Computed values

vdW-DF-cx predicts that a Pb atom occupying a Bi lattice site in KBiO$_{2}$ in #15 (1 in 8) has a calculated largest gap near E$_{F}$ of 1.479 eV and a calculated energy separation between the highest filled and lowest empty states of 0.034 eV. HSE06 hybrid DFT gives Li3UO4 in I4/mmm (remark: doubtful) a calculated largest gap near E$_{F}$ of 3.438 eV. vdW-DF3-opt1 gives a neutral S-on-Sn antisite in Ba$_{3}$SnS$_{4}$ in #25 (32-atom cell) a calculated largest gap near E$_{F}$ of 1.473 eV and a calculated energy separation between the highest filled and lowest empty states of 1.473 eV. DD-PBE0 gives a neutral Se-site vacancy in Pb$_{4}$S$_{3}$Se in #2 (32-atom cell) a calculated largest gap near E$_{F}$ of 0.387 eV and a calculated energy separation between the highest filled and lowest empty states of 0.387 eV.